[DFT-PBEsol] Au₂Cu₂InSn (No. 107): bulk modulus K = 114 GPa